Simulation summary

Task: estimate the optB88-vdW//rev-vdW-DF2 result for Zr(C2H5)Cl3* → Zr(C2H4)Cl3* + H* over the clean Al-terminated D023-ZrAl3(110) surface (remark: this method puts whole depositions too far uphill).
Answer: reaction energy (each species adsorbed separately) -0.04 eV

Task: estimate the r²SCAN+rVV10 result for vacancy-compensated Ca-doped Pca2₁ ZrO2, Ca on 6.25% of cation sites and vacancies on 3.12% of O sites ((001) film, in-plane biaxial strain +2%, a single quasi-random Zr30Ca2O62 configuration, best (lowest) unconstrained path found for reversing P in 32 f.u.) (remark: not checked against measurements; the polar phase is strongly distorted; its saddle is one of uniform reversal).
Answer: switching barrier 19.6 meV per formula unit